DFT results

1. Rb5W2ReO12 (P21/m): r²SCAN total magnetic moment per atom 0.00 μB/atom
2. SrZnCl4 (I41/a): HSE06, on the structure from r²SCAN+rVV10 HSE06 electronic dielectric constant 2.96
3. BiThTe (P4/nmm): rev-vdW-DF2 average volume per atom 31.1 Å3/atom
4. LuMg2O6Sb (R3): HSE06 total magnetic moment per atom 0.00 μB/atom
5. AsNaSr2 (R-3m): HSE06 total magnetic moment per atom 0.00 μB/atom
6. YMgTl2 (Fm-3m): GGA-PBE average volume per atom 26.0 Å3/atom
7. 2H-LiNbS2 (P6_3/mmc): rev-vdW-DF2 total magnetic moment per atom 0.00 μB/atom
8. Cl6LiU (R-3): r²SCAN+rVV10 formation energy -2.04 eV atom⁻¹